Calculated properties

We ran HISS on the (010) orthorhombic manganese cobalt silicide Mn2Co3Si surface [Cmmm, #65] (11.9-Å-thick slab) and found that its computed band gap is 0.0 eV.

When monoclinic intermetallic W5Mo7 [C2/m, #12] is calculated with DFT (PBEsol), the elastic Debye temperature is 418.6 K.

When the (110) orthorhombic magnesium cadmium sulfide MgCdS2 surface [Pmc21, #26] (14.1-Å-thick slab) is calculated with DFT (PBEsol), the surface energy is 0.5 J/m².

When the (010) monoclinic BaAuSbTe3 surface [P21/m, #11] (6.7-Å-thick slab) is calculated with r2SCAN meta-GGA, the computed smallest direct gap is 0.839 eV.

We ran EAM (force field) on trigonal intermetallic Co2Pd3Ni [P3m1, #156] and found that its bulk modulus is 174 GPa.

We ran r2SCAN meta-GGA on the (100) orthorhombic silver sulfide Ag2S3 surface [Fdd2, #43] (9.0-Å-thick slab) and found that its computed band gap is 1.1 eV.

We ran HSE06 hybrid DFT on a neutral Cs-site vacancy (VCs) in cubic cesium potassium molybdenum fluoride Cs2KMoF6 [Fm-3m, #225] (relative to the pure elements, supercell of 30 atoms) (remark: doubtful: it includes the strain energy of another functional's geometry) and found that its formation energy is 3.0 eV.

We ran DFT (PBEsol) on Cr replacing Fe (CrFe) in tetragonal intermetallic FeNi6Ag [P4/mmm, #123] (substituted fraction x = 1/4) (remark: doubtful: the run may have ended in a false, metastable or unconverged electronic or spin state) and found that its density of states within about 0.4 eV of the Fermi level is 1.141 states/eV per atom, its spin polarisation near the Fermi level is -33.78 % and its net spin moment of the cell is 20.31 μB.

We ran HISS on Al substituting for In (6-fold site) in brownmillerite Sr2In2O5 [Ima2] (1 in 8) and found that its computed widest gap near the Fermi level is 3.487 eV and its computed gap between filled and empty levels is 3.487 eV.

When tetragonal intermetallic VRh3Ga2 [P4/mmm, #123] is calculated with DFT (PBEsol) (remark: without LO-TO splitting), the highest zone-center phonon frequency is 298 cm⁻¹.

When the (11-20) rhombohedral intermetallic CaSn2 surface [R-3m, #166] (11.1-Å-thick slab) is calculated with SevenNet-0 (machine-learned potential), the surface energy is 0.5 J/m².

When Ge replacing P (GeP) in monoclinic KNbP2O8 [C2/c, #15] (substituted fraction x = 1/8) is calculated with optPBE-vdW, the net spin moment of the cell is 1 μB and the largest spin moment on one atom is 0.556 μB.

When a neutral N self-interstitial (N_{i}) in monoclinic yttrium scandium indium nitride YScInN3 [P2/m, #10] (relative to the pure elements, supercell of 24 atoms) is calculated with r2SCAN meta-GGA, the formation energy is 2.1 eV.

We ran BLYP on the (001) tetragonal rubidium strontium tin telluride Rb2SrSnTe4 surface [I-42m, #121] (19.9-Å-thick slab) and found that its electron affinity is 3.9 eV.

When monoclinic AgCdGaTe2Se [Cc, #9] is calculated with PET-OMat-S (machine-learned potential), the volume is 31 Å³ per atom.

When a neutral Ti-site vacancy (VTi) (site 2 of 4) in orthorhombic zirconium titanium nitride ZrTi7N8 [Cmmm, #65] (32-atom host supercell) is calculated with AM05, the density of states within about 0.4 eV of the Fermi level is 0.376 states/eV per atom.